First-principles data

Cl-terminated Si(001)-(2×1) under −3.0% biaxial strain, reaction GeH4(g) + Cl* → H* + GeH3Cl(g) (exchange with a surface group; the two bonds swap partners) at a surface Si atom, cell cross-section 2.22 nm² parallel to the surface by r²SCAN+rVV10 => zero-point vibrational energy (ZPVE) correction to the barrier height, measured from the adsorbed state 0.00 eV, zero-point vibrational energy (ZPVE) correction to the TS energy, relative to the separated reactants 0.02 eV, ZPE(adsorbed state before reaction) − ZPE(separated reactants) 0.02 eV, ΔZPE of reaction (separated reactants → separated products) 0.03 eV
α-cristobalite SiO2(101) with 4.9 single silanols per nm², reaction O-H* + SiMe3Cl + H2O → O-SiMe3* + HCl + H2O (first ligand exchange), 1.63 nm² cell by r²SCAN+rVV10 => zero-point vibrational energy (ZPVE) correction to the barrier height, measured from the adsorbed state 0.01 eV, zero-point vibrational energy (ZPVE) correction to the TS energy, relative to the separated reactants 0.15 eV, zero-point correction to the co-adsorption energy of both molecules before reaction 0.14 eV, ΔZPE of reaction (separated reactants → separated products) -0.10 eV